We ran r²SCAN+rVV10 on the wurtzite polymorph of AlN with P substituting for 8.33 of every 100 anions (free of stress, Al₄₈P₄N₄₄ per cell, easiest unconstrained route found for 180° polarization switching in 48 formula units) (remark: not checked against measurements) and found that its switching barrier is 85.7 meV per formula unit.

We ran r2SCAN on Ti-alloyed polar Pca2₁ Hf₀.₇₅Zr₀.₂₅O₂ with Ti on 3.12% of cation sites (zero stress, single Hf₂₃Zr₈TiO₆₄ SQS, homogeneous polarization switching via Pbcm, O ions crossing the cation planes) (remark: not checked against measurements) and found that its switching barrier is 163.3 meV per formula unit, its energy of the reversed state relative to the start, with the dopants left in place is -0.4 meV per formula unit and its spontaneous polarization (half the charge switched along c) is 69.6 μC/cm².

When polar orthorhombic (Pca21) Hf0.5Zr0.5O2 with Pr on 6.25% of the cation sites and compensating vacancies on 1.56% of the O sites (stress-free, one quasi-random Hf15Zr15Pr2O63 cell, uniform polarization reversal with oxygen crossing the cation planes, through Pbcm) is calculated with HSE06 on r²SCAN+rVV10 geometries (remark: not checked against measurements), the switching barrier is 165.1 meV per formula unit.

We ran PBEsol on wurtzite AlN with hafnium substituted on 6.25% of cation sites and a compensating cation-vacancy concentration of 2.08% of cation sites (Al₄₄Hf₃N₄₈ SQS (one configuration), (0001) film strained biaxially by 0%, homogeneous +P to -P or reverse switching through the layered hexagonal structure) (remark: not checked against measurements) and found that its switching barrier is 316.8 meV per formula unit, its energy of the reversed state relative to the start, with the dopants left in place is 2.3 meV per formula unit and its spontaneous polarization (half the charge switched along c) is 127.1 μC/cm².

We ran r2SCAN on polar orthorhombic (Pca21) Hf0.5Zr0.5O2 with La on 3.12% of the cation sites and F on 1.56% of the anion sites (stress-free, one quasi-random Zr16Hf15LaO63F cell, uniform polarization reversal through the tetragonal structure) (remark: not checked against measurements) and found that its switching barrier is 57.7 meV per formula unit, its energy of the reversed state relative to the start, with the dopants left in place is 2.8 meV per formula unit and its spontaneous polarization (half the charge switched along c) is 49.5 μC/cm².

When HfO₂ (polar orthorhombic, No. 29) doped with La and V on 6.25% and 6.25% of the cation sites respectively (0 GPa, one Hf₂₈La₂V₂O₆₄ quasirandom supercell, lowest of the unconstrained ferroelectric switching paths found, 32 formula units) is calculated with PBEsol (remark: not checked against measurements; the path passes a structure below both polar states), the switching barrier is 8.2 meV per formula unit.

When wurtzite AlN with 16.7% Zn and 16.7% Zr on the cation sublattice (Al₃₂Zn₈Zr₈N₄₈ SQS (one configuration), (0001) film strained biaxially by +1%, homogeneous +P to -P or reverse switching through the layered hexagonal structure) is calculated with PBEsol (remark: not checked against measurements), the switching barrier is 220.1 meV per formula unit, the energy of the reversed state relative to the start, with the dopants left in place is -7.6 meV per formula unit and the spontaneous polarization (half the charge switched along c) is 111.8 μC/cm².

When polar orthorhombic (Pca21) ZrO2 with Sr on 3.12% of the cation sites, compensating vacancies on 1.56% of the O sites and uncompensated vacancies on 3.12% of the O sites (stress-free, one quasi-random Zr31SrO61 cell, uniform polarization reversal with the polar and spacer layers swapping roles) is calculated with HSE06 on r²SCAN+rVV10 geometries (remark: not checked against measurements), the switching barrier is 38.9 meV per formula unit.

When wurtzite AlN with 8.33% Ti on the cation sublattice and 8.33% C on the anion sublattice (zero pressure, single Al₄₄Ti₄C₄N₄₄ SQS realization, uniform (no nucleation or domain walls) switching through the layered hexagonal structure) is calculated with r2SCAN (remark: not checked against measurements), the switching barrier is 182.1 meV per formula unit, the energy of the reversed state relative to the start, with the dopants left in place is 8.0 meV per formula unit and the spontaneous polarization (half the charge switched along c) is 131.9 μC/cm².

When polar orthorhombic (Pca21) ZrO2 with Ge on 6.25% of the cation sites and Sn on 6.25% of the cation sites (stress-free, one quasi-random Zr28Ge2Sn2O64 cell, lowest unconstrained path found for polarization reversal in 32 formula units) is calculated with r2SCAN (remark: not checked against measurements; the path passes a structure below both polar states), the switching barrier is 0.9 meV per formula unit.

We ran LDA on polar orthorhombic (Pca21) HfO2 with Mg on 3.12% of the cation sites and Nb on 6.25% of the cation sites (stress-free, one quasi-random Hf29Nb2MgO64 cell, uniform polarization reversal with the polar and spacer layers swapping roles) (remark: not checked against measurements; another path to the same state is lower) and found that its switching barrier is 122.0 meV per formula unit.

When wurtzite AlN with 12.5% Zn and 4.17% W on the cation sublattice (0 GPa, one Al₄₀Zn₆W₂N₄₈ quasirandom supercell, lowest of the unconstrained ferroelectric switching paths found, 48 formula units) is calculated with r²SCAN+rVV10 (remark: not checked against measurements), the switching barrier is 85.5 meV per formula unit.

When polar orthorhombic (Pca21) HfO₂ with In on 6.25% of the cation sites and compensating vacancies on 1.56% of the O sites (biaxially strained (+2%) (111) film, single Hf₃₀In₂O₆₃ SQS, coherent polarization reversal, O-crossing path through Pbcm (cation planes traversed)) is calculated with HSE06 on r²SCAN+rVV10 geometries (remark: not checked against measurements), the switching barrier is 223.1 meV per formula unit.

When polar orthorhombic (Pca21) ZrO2 with La on 12.5% of the cation sites and Mo on 6.25% of the cation sites (stress-free, one quasi-random Zr26La4Mo2O64 cell, uniform polarization reversal through the tetragonal structure) is calculated with LDA (remark: not checked against measurements; probably an upper bound; the tetragonal structure is distorted), the switching barrier is 8.6 meV per formula unit.

We ran r²SCAN+rVV10 on polar orthorhombic (Pca21) Hf0.5Zr0.5O2 with Y on 6.25% of the cation sites and Ta on 6.25% of the cation sites ((001) film at +2% biaxial strain, one quasi-random Hf14Zr14Y2Ta2O64 cell, uniform polarization reversal with oxygen crossing the cation planes, through Pbcm) (remark: not checked against measurements) and found that its switching barrier is 152.5 meV per formula unit, its energy of the reversed state relative to the start, with the dopants left in place is 0.3 meV per formula unit and its spontaneous polarization (half the charge switched along c) is 70.9 μC/cm².

We ran PBEsol on wurtzite AlN with 8.33% Mg and 8.33% Ge on the cation sublattice (0 GPa, one Al₄₀Mg₄Ge₄N₄₈ quasirandom supercell, lowest of the unconstrained ferroelectric switching paths found, 48 formula units) (remark: not checked against measurements) and found that its switching barrier is 85.3 meV per formula unit.

When polar orthorhombic (Pca21) Hf₀.₅Zr₀.₅O₂ with Ga on 12.5% of the cation sites and compensating vacancies on 3.12% of the O sites (biaxially strained (-2%) (001) film, single Hf₁₄Zr₁₄Ga₄O₆₂ SQS, coherent polarization reversal, O-crossing path through Pbcm (cation planes traversed)) is calculated with PBEsol (remark: not checked against measurements; includes an atom's hop to another site), the switching barrier is 113.0 meV per formula unit, the energy of the reversed state relative to the start, with the dopants left in place is 17.3 meV per formula unit and the spontaneous polarization (half the charge switched along c) is 74.6 μC/cm².

We ran r2SCAN on cation–anion codoped Pca2₁ ZrO₂ (Ta on 6.25% of cation sites, N on 3.12% of anion sites) (0 GPa, one Zr₃₀Ta₂O₆₂N₂ quasirandom supercell, lowest of the unconstrained ferroelectric switching paths found, 32 formula units) (remark: not checked against measurements) and found that its switching barrier is 40.1 meV per formula unit.

We ran r²SCAN+rVV10 on ZrO₂ (polar orthorhombic, No. 29) doped with Zn and W on 6.25% and 6.25% of the cation sites respectively (zero stress, single Zr₂₈Zn₂W₂O₆₄ SQS, homogeneous polarization switching via Pbcm, O ions crossing the cation planes) (remark: not checked against measurements) and found that its switching barrier is 112.9 meV per formula unit, its energy of the reversed state relative to the start, with the dopants left in place is 2.7 meV per formula unit and its spontaneous polarization (half the charge switched along c) is 68.7 μC/cm².

We ran r²SCAN+rVV10 on Be-doped wurtzite ZnO with Be on 25% of cation sites ((0001)-oriented film at 0% biaxial strain, single Zn₃₆Be₁₂O₄₈ special quasirandom structure, lowest unconstrained polarization-switching path found for 48 formula units) (remark: not checked against measurements) and found that its switching barrier is 52.4 meV per formula unit.

We ran r²SCAN+rVV10 on wurtzite GaN with 8.33% Ca and 8.33% Hf on the cation sublattice (Ga₄₀Ca₄Hf₄N₄₈ SQS (one configuration), (0001) film strained biaxially by -2%, homogeneous +P to -P or reverse switching through the layered hexagonal structure) (remark: not checked against measurements) and found that its switching barrier is 545.0 meV per formula unit, its energy of the reversed state relative to the start, with the dopants left in place is 14.5 meV per formula unit and its spontaneous polarization (half the charge switched along c) is 132.5 μC/cm².

We ran PBEsol on ZrO₂ (polar orthorhombic, No. 29) doped with La and Ta on 6.25% and 6.25% of the cation sites respectively ((001)-oriented film at +2% biaxial strain, single Zr₂₈La₂Ta₂O₆₄ special quasirandom structure, lowest unconstrained polarization-switching path found for 32 formula units) (remark: not checked against measurements; the path passes a structure below both polar states; its saddle is one of uniform reversal) and found that its switching barrier is 7.8 meV per formula unit.

We ran r2SCAN on wurtzite BeO with Zn on 25% of the cation sites (stress-free, one quasi-random Be36Zn12O48 cell, lowest unconstrained path found for polarization reversal in 48 formula units) (remark: not checked against measurements) and found that its switching barrier is 52.1 meV per formula unit.

We ran HSE06 on r²SCAN+rVV10 geometries on polar orthorhombic (Pca21) Hf₀.₅Zr₀.₅O₂ with Er on 6.25% of the cation sites and compensating vacancies on 1.56% of the O sites ((001) thin film, in-plane biaxial strain 0%, one Hf₁₅Zr₁₅Er₂O₆₃ quasirandom supercell, homogeneous ferroelectric switching along the polar/spacer layer-exchange path) (remark: not checked against measurements) and found that its switching barrier is 47.2 meV per formula unit.